Crystal & Theory & Remark & per-path rate constant for interlayer exchange down the step at 25 °C [s⁻¹] & per-path rate constant for interlayer exchange down the step at 100 °C [s⁻¹] & per-path rate constant for interlayer exchange down the step at 250 °C [s⁻¹] & per-path rate constant for interlayer exchange down the step at 400 °C [s⁻¹] \\
\hline
single Ir adatom at an A-type step on Ir(111) with Sn in every other edge site & transition-state theory on RPBE with r²SCAN+rVV10's prefactor & the same calculation in r2SCAN+rVV10 missed its lab check on barriers; the adatom is metastable, as it's lower once it enters or rearranges the surface; the added element's arrangement is assumed; the prefactor is assumed, and may be tenfold off; only a scale, as the barrier is under 3 kT & 1.2e+11 & 2.2e+11 & 4.2e+11 & 6.2e+11 \\
single Rh adatom at an A-type step on Rh(111) with Zn in every other edge site & transition-state theory on r²SCAN+rVV10 with PBEsol's prefactor & this method missed its lab check on barriers; the slab's magnetism may be an artefact; the added element's arrangement is assumed; the prefactor is assumed, and may be tenfold off & 1.8e+09 & 7.4e+09 & 3.7e+10 & 9e+10 \\
single Ir adatom at an A step (with a square microfacet) of Cu(111) & transition-state theory on RPBE with r²SCAN+rVV10's prefactor & the same calculation in r2SCAN+rVV10 missed its lab check on barriers; the adatom is metastable, as it's lower once it enters or rearranges the surface; the prefactor is assumed, and may be tenfold off; only a scale, as the barrier is under 3 kT & 5.9e+11 & 7.6e+11 & 1e+12 & 1.2e+12 \\
Ru adatom on Ru(0001) at a B step with a triangular microfacet and Cu at every third edge site & transition-state theory on RPBE with PBEsol's prefactor & the same calculation in r2SCAN+rVV10 missed its lab check on barriers; functionals disagree on its spin; the added element's arrangement is assumed; the prefactor is assumed, and may be tenfold off & 9.9e+07 & 8e+08 & 8.8e+09 & 3.3e+10 \\
one adsorbed Mo atom at a step along the close-packed direction of Mo(110) with an alternating Mo–Si edge & transition-state theory on RPBE with r²SCAN+rVV10's prefactor & the same calculation in r2SCAN+rVV10 missed its lab check on barriers; the adatom is metastable, as it's lower once it enters or rearranges the surface; the added element's arrangement is assumed; the prefactor is assumed, and may be tenfold off & 1.4 & 380 & 230000 & 8.1e+06 \\
Pt/Pt(111), single adatom at an A-type step & transition-state theory on PBEsol & the same calculation in r2SCAN+rVV10 missed its lab check on barriers; the prefactor is assumed, and may be tenfold off & 2.3e+06 & 3.6e+07 & 8.1e+08 & 4.5e+09 \\
isolated Al adatom at a close-packed step of the Al(100) surface & transition-state theory on PBEsol with r²SCAN+rVV10's prefactor & the same calculation in r2SCAN+rVV10 missed its lab check on barriers; the prefactor is assumed, and may be tenfold off & 2.9e+07 & 3.6e+08 & 6.4e+09 & 3.2e+10 \\
a single Co adatom at an A step (with a square microfacet) of Co(0001) & transition-state theory on r²SCAN+rVV10 with RPBE's prefactor & this method missed its lab check on barriers; the prefactor is assumed, and may be tenfold off & 1.7e+08 & 1.2e+09 & 1.1e+10 & 3.6e+10 \\